Calculated properties

## SnTe (stannous telluride) (Pnma), (100) in-plane biaxial strain of -3%, no out-of-plane cell relaxation
MGGAC results
theoretical energy band gap: 0.00 eV
expt.: unstrained SnTe (NaCl type, Fm-3m): band gap = 0.18 eV (at L)

## ordered Mg₀.₂Cd₀.₂Zn₀.₆Se (R3m), using the MgCdZn₃S₅ cell parameters
HSE06 hybrid DFT results
theoretical energy band gap: 2.61 eV

## MgGeP₂ (magnesium germanium diphosphide) (I4̄2d)
HSEsol results
theoretical energy band gap: 2.01 eV
expt.: MgGeP2 (sphalerite, F-43m): band gap = 2.0 eV

## B1 C2 In2 (I4/mmm)
MS-B86bl results
theoretical energy band gap: 0.00 eV

## ordered Cd₀.₅Mg₀.₅S (Pmn2₁)
HSEsol results
theoretical energy band gap: 2.87 eV

## Ba1 H8 Pd1 Pt1 Sr1 (Cm)
DD-RSH-CAM results
theoretical energy band gap: 3.31 eV

## CdSiF6 (R-3), on the lattice of HgSiF6
HSE06 hybrid DFT results
theoretical energy band gap: 7.38 eV

## chalcopyrite zinc germanium diarsenide (I4̄2d), under biaxial strain of +2.4% in the (001) plane
HSE06 hybrid DFT results
theoretical energy band gap: 0.70 eV
expt.: unstrained ZnGeAs2 (chalcopyrite, I-42d): band gap = 1.15 eV (300 K)